Simulation summary

r²SCAN-L gives the scandium niobium bismuth arsenide Sc₄Nb₄BiAs₃ [Amm2] (remark: doubtful: it includes the strain energy of another functional's geometry) an enthalpy of mixing ΔH_mix from the I4/mmm end members ScNbBi and ScNbAs of 41.24 meV atom⁻¹.
r²SCAN-L predicts that the scandium niobium bismuth arsenide Sc₂Nb₂BiAs [Cmcm] (remark: doubtful: it includes the strain energy of another functional's geometry) has an enthalpy of mixing ΔH_mix from the I4/mmm end members ScNbBi and ScNbAs of 58.56 meV atom⁻¹.